Ba5As2OSe (P4/mmm), at the lattice parameters of Ba5Sb2OSe by MS1 → theoretical smallest direct gap 1.069 eV
CuRh5Mn2 (I4/mmm), under 16 GPa by r2SCAN-L (remark: not the ground state) → mean density of states in a window of roughly ±0.4 eV centred on E_F 1.131 states/eV per atom, largest local spin magnetic moment μ_spin 3.048 μB
PdGeTe3 (C2/m) by rev-vdW-DF2 → reflectance R at λ = 589 nm 48.33 %, n(589 nm) 3.150, k at 589 nm 2.676, n(193 nm) 1.338, k at 193 nm 1.990
Rb2Ag2HfTe4 (C2/m) by r2SCAN meta-GGA → ΔH_f -0.86 eV per atom
Co2O (Pnnm), at the lattice parameters of Co2N by HSE06 hybrid DFT → theoretical band gap 0.00 eV
PtSn3S3Se5 (P3m1) by rev-vdW-DF2 → atomic volume 23.6 Å³ per atom
Fe2CrSi3 (Cmmm) by DFT (PBEsol) → net spin moment 0.70 μB/atom
Ba2Ca2Zn2AsPBi2 (Cm) by MACE-MPA-0+D3(BJ) (machine-learned potential) → bulk modulus 44 GPa